Simulation summary

| Crystal | System | Theory | Remark | Result |
|---|---|---|---|---|
| amorphous form of InGaZnO₄ | Ga atom (bonded to 4 O at 1.81 to 1.90 Å), defect-free, quenched sample 3 | r2SCAN | such values missed their lab check; a learned potential made the glass | quadrupole coupling C_Q of ⁷¹Ga 10.5 MHz; field-gradient asymmetry η 0.59 |
| isolated neutral Fe–Cs diatomic system | lowest electronic state found, relative to the separate atoms | scalar-relativistic CCSD(T) | not checked against measurements; less sure, as one determinant describes the pair poorly | interaction energy (1.8 Å apart) 5.892 eV |
| monoclinic HfO₂ | defect pair of a silicon-on-hafnium substitution and a fluorine-on-oxygen substitution (Si_Hf–F_O), charge -1, on the O site with 4 Hf at 2.14 to 2.25 Å, atom: Si with 3 O at 1.75 to 1.81 Å, part of the defect | r2SCAN | - | Bader charge of Si (ground state) 1.83 e |
| Li and Al co-doped wurtzite ZnO (16.7% and 16.7% of cation sites, respectively) | stress-free, one quasi-random Zn32Li8Al8O48 cell | HSE06 | not checked against measurements | longitudinal sound speed along c at open circuit 6.29 km/s |
| corundum (Al₂O₃) | gallium-on-aluminum substitution (Ga_Al), charge +1, spin 1/2, about C1 symmetry | HSE06 | - | net spin on all the Al atoms -0.02 electrons; net spin on all the Ga atoms 0.00 electrons; net spin on all the O atoms 1.02 electrons |
| one N2 molecule on free-standing monolayer 1H-MoS2 with one Mo vacancy | - | r²SCAN+rVV10 | r2SCAN+rVV10 missed its lab check on the few such cases measured; one such state, which may not be the lowest | energy relative to the free gas (chemisorbed) 2.74 eV |
| COH adsorbed on N-terminated ε-TaN(10-11) | - | rev-vdW-DF2 | this method missed its lab check | formation energy (against CH4(g), H2O(g) and H2(g)) 0.92 eV |
| reaction Mo(C6H6)2* + O* → Mo(cyclo[CCHCHCHCHCH])(C6H6)* + OH* on Mo(110) | - | RPBE//rev-vdW-DF2 | this method puts whole depositions too far uphill | reaction energy (each species adsorbed separately) -1.39 eV |